First-principles data

HSE06 run on cubic Y2O3, nitrogen atom occupying an oxygen lattice site (N_O), charge 0, spin 1/2, about C1 symmetry, nucleus: Y with 5 O at 2.24 to 2.35 Å and 1 N at 2.32 Å, 2.32 Å from the atom with the most spin (remark: the isotropic part lacks core polarization) finished: isotropic ⁸⁹Y hyperfine coupling a = 6.58 MHz, axial ⁸⁹Y hyperfine coupling b (A∥ = a + 2b) = -0.40 MHz